formula & symmetry & case & method & remark & highest Γ-point phonon frequency [cm^-1] \\
\hline
O1 Sn1 & Pmn2$_1$ & under +1.5% shear between [001] and [100] & PBE+D3(BJ) & without LO-TO splitting & 463 \\
Si4 Ta1 Ti2 Zr1 & Cmmm & - & PET-OMAD-S (machine-learned potential) & without LO-TO splitting & 378 \\
ZrSe2 & P-3m1 & - & DFT-LDA & without LO-TO splitting & 250 \\
ordered ZnSe$_{0.5}$Te$_{0.5}$ & P3m1 & under +4.5% shear between [1-100] and [0001] & MACE-MPA-0 (machine-learned potential) & without LO-TO splitting & 190 \\
K1 Ni2 Se2 & I4/mmm & -2% equibiaxial strain in (001) & GGA-PBEsol & without LO-TO splitting & 240 \\
CsMgF3 & Pm-3m & +2.4% biaxial strain in the (001) plane & GGA-PBEsol & without LO-TO splitting & 368 \\
As1 Cd2 I1 & P3m1 & under +1.5% shear between [0001] and [1-100] & revPBE+D3 & without LO-TO splitting & 217 \\
Br1 In1 & - & 2D slab & PET-MAD-S 1.6 (machine-learned potential) & without LO-TO splitting & 141 \\